- aqueous-phase silicon–nitrogen bond scission by H₂F₃⁻ in silicon oxynitride modeled as the Si(OSiH₃)(NH₂)₂-NHSiH₃ cluster, explicit solvation by 3 further H2O, 1 mol dm⁻³ etchant, by an associative mechanism: ωB97M-V/C-PCM//B3LYP-D4 (remark: this method missed its lab check; in ωB97M-V/SMD it lies below a neighboring minimum, so is no barrier from that side) Gibbs free energy of the fourth transition state (H transfer) relative to the separated reactants at 25 °C -30.4 kJ mol⁻¹
- aqueous cleavage of the Si-O bond of Si(OSi(OH)3)F2-OSi(OH)3 (a cluster model of SiO2) by water (helped by H3PO4), explicit solvation by 3 further H2O, 1 mol dm⁻³ etchant, by an associative mechanism: PBE0-D3(BJ)/SMD//B3LYP-D4 (remark: this method missed its lab check) Gibbs free energy of the fourth transition state (Si-O bond cleavage) relative to the separated reactants at 25 °C 38.0 kJ mol⁻¹, free energy of the product complex with respect to the isolated reactants at 25 °C 12.4 kJ mol⁻¹
- aqueous cleavage of the Si-Sb bond of SiF3-SbH2 (a cluster model of antimony-doped silicon) by F⁻, explicit solvation by 3 further H2O, 1 mol dm⁻³ etchant, by an associative mechanism: PBE0-D3(BJ)/SMD//B3LYP-D4 (remark: this method missed its lab check) Gibbs free energy of the fourth transition state (H transfer) relative to the separated reactants at 25 °C -4.0 kJ mol⁻¹, free energy of the product complex with respect to the isolated reactants at 25 °C -84.5 kJ mol⁻¹
- H₃O⁺-mediated Si–N hydrolysis in the SiN_x cluster model SiF₃-N(SiH₃)₂ in aqueous acid, explicit solvation by 2 further H2O, 1 mol dm⁻³ etchant, by an associative mechanism: ωB97M-V/SMD//B3LYP-D4 (remark: this method missed its lab check) Gibbs free energy of the fourth transition state (Si-N bond cleavage) relative to the separated reactants at 25 °C 39.5 kJ mol⁻¹, free energy of the product complex with respect to the isolated reactants at 25 °C -6.8 kJ mol⁻¹